| Crystal | Symmetry | System | Method | Total energy minus that of the P1 configuration in which 71% of pairs are unlike [meV atom⁻¹] |
|---|---|---|---|---|
| triclinic Y2Ga2AlInN6 | P1 | P1 site ordering, fraction of unlike pairs = 57% | PET-MAD-S 1.6+D3(BJ) (machine-learned potential) | 0.172 |